First-principles data

Q: What does r2SCAN+rVV10 give for a shorted capacitor of wurtzite AlN (0001) on Pt(111) and under Ti-ended TiN(111) (8 cation planes thick, fcc Pt and rock-salt TiN strained to fit the film, abrupt single-domain model, polarized toward the top interface, planes counted from the interface that the polarization points away from) (remark: not checked against measurements; an electrode reconstructed)?
A: The average Bader charge of the cations in cation plane 7 is 2.40 e and the average Bader charge of the cations in cation plane 8 is 1.48 e.

Task: estimate the r2SCAN+rVV10 result for a shorted capacitor of wurtzite Al0.67Sc0.33N (0001) on Pt(111) and under Zr-ended ZrN(111) (8 cation planes thick, ordered alloy with zigzag chains of the rarer cation, fcc Pt and rock-salt ZrN strained to fit the film, abrupt single-domain model, polarized toward the top interface, planes counted from the interface that the polarization points away from) (remark: not checked against measurements).
Answer: average Bader charge of the cations in cation plane 7 2.23 e and average Bader charge of the cations in cation plane 8 1.48 e

Task: estimate the r2SCAN+rVV10 result for a shorted capacitor of polar (Pca21) Hf0.5Zr0.5O2 (001) between Si-ended CoSi2(001) electrodes (8 cation planes thick, ordered alloy, fluorite-type CoSi2 strained to fit the film, abrupt single-domain model, polarization counted from cubic fluorite, with 1/2 O added and 1/2 H added for each outermost cation at its top interface, polarized toward the top interface, planes counted from the interface that the polarization points away from) (remark: not checked against measurements; the electrode is strained by up to 5.1%; an electrode reconstructed).
Answer: average Bader charge of the cations in cation plane 7 2.67 e and average Bader charge of the cations in cation plane 8 2.60 e

Q: What does r2SCAN+rVV10 give for a shorted capacitor of wurtzite ZnO (0001) between CoAl(110) electrodes (8 cation planes thick, CsCl-type CoAl strained to fit the film, single domain, planes counted from the interface that the polarization points away from) (remark: not checked against measurements; an interface reacted)?
A: The average Bader charge of the cations in cation plane 7 is 1.26 e and the average Bader charge of the cations in cation plane 8 is 0.92 e.

Task: estimate the r2SCAN+rVV10 result for a metal-ferroelectric-metal stack of (001)-oriented P4mm PbZr0.5Ti0.5O3 and Ir(001) electrodes at zero bias (17 cation planes thick, ending in (Zr,Ti)O2, ordered alloy, fcc Ir strained to fit the film, abrupt single-domain model, planes counted from the interface that the polarization points away from) (remark: not checked against measurements).
Answer: average Bader charge of the cations in cation plane 7 2.46 e, average Bader charge of the cations in cation plane 8 1.40 e, average Bader charge of the cations in cation plane 9 2.46 e, average Bader charge of the cations in cation plane 10 1.40 e, average Bader charge of the cations in cation plane 11 2.46 e and average Bader charge of the cations in cation plane 12 1.40 e

Q: What does r2SCAN+rVV10 give for a wurtzite-type ZnO(0001) capacitor with N-terminated VN(111) electrodes at zero bias (monodomain film of 8 cation layers, rocksalt VN electrodes strained to the film lattice, sharp interfaces, layer index increasing along P) (remark: not checked against measurements; an electrode reconstructed)?
A: The average Bader charge of the cations in cation plane 7 is 1.27 e and the average Bader charge of the cations in cation plane 8 is 1.28 e.

Task: estimate the r2SCAN+rVV10 result for a wurtzite ZnO(0001) thin-film capacitor with its top and bottom Ni(111) electrodes shorted together (8 cation monolayers numbered in the direction of the polarization, single-domain state, abrupt contacts to face-centred cubic Ni strained onto the film) (remark: not checked against measurements).
Answer: average Bader charge of the cations in cation plane 7 1.26 e and average Bader charge of the cations in cation plane 8 1.05 e

Task: estimate the r2SCAN+rVV10 result for a shorted capacitor of wurtzite Al0.67Sc0.33N (0001) between W(110) electrodes (8 cation planes thick, ordered alloy with zigzag chains of the rarer cation, bcc W strained to fit the film, abrupt single-domain model, with 1 N added for each outermost cation at its top interface, polarized toward the top interface, planes counted from the interface that the polarization points away from) (remark: not checked against measurements).
Answer: average Bader charge of the cations in cation plane 7 2.22 e and average Bader charge of the cations in cation plane 8 2.24 e